First-principles data

1. AlB₂N₂As (#8): rVV10 (remark: doubtful) hole eff. mass (directional harmonic avg.) 1.196 mₑ